DFT results

We ran LDA on the (11-20) facet of Zr2CN in R-3m (9.8 Å film) and found that its work function Φ is 3.42 eV.
We ran LDA on a free-standing 2D crystal of TaMoSe2S2 in Cm (1 layer) (remark: doubtful) and found that its work function Φ is 5.70 eV.
We ran BLYP on a (010) film of TaMo (about 14 Å thick ({110} on the underlying cubic axes), with W for the outermost Ta) and found that its work function Φ is 4.24 eV.
We ran PBEsol on the (11-20) facet of TiNbInC in P-6m2 (6.3 Å film) and found that its work function Φ is 3.70 eV.
We ran rev-vdW-DF2 on the (11-20) facet of δ-tungsten mononitride in P-6m2 (7.1 Å film) and found that its work function Φ is 4.79 eV. When WN (phase not stated) is measured, the work function is 5 eV.
We ran r2SCAN on the (001) surface of Pd4Se in P-421c (5.6 Å film) and found that its work function Φ is 5.01 eV.
When the (110) facet of rock-salt titanium carbide in Fm-3m (9.2 Å film) is calculated with vdW-DF2, the work function Φ is 3.89 eV. Experiment gives it a work function of 3.7 eV ((110) face).
We ran optB86b-vdW on the (100) facet of CoPtGeSi in Pmn2_1 (5.2 Å film) and found that its work function Φ is 4.92 eV.
When the (0001) facet of Fe3Ni2 in R-3m (4.0 Å film) is calculated with r2SCAN, the work function Φ is 4.51 eV.
We ran revPBE on the (100) facet of MnP-type nickel monosilicide in Pnma (5.2 Å film) and found that its work function Φ is 4.83 eV. Measurements on NiSi (Pnma) find a work function of 4.82 eV.
We ran PBE+D3(BJ) on a free-standing 2D crystal of orthorhombic arsenic (3 layers) and found that its work function Φ is 4.29 eV. In the lab, As (R-3m) shows a work function of 3.75 eV (polycrystal, not well substantiated, photoelectric).
We ran PBE on the (11-20) facet of L11 PtCu (5.5 Å film) and found that its work function Φ is 5.08 eV.